Computed values

formula	symmetry	method	average volume per atom [Å3/atom]
Mn3InC	Pm-3m, no. 221	r²SCAN	14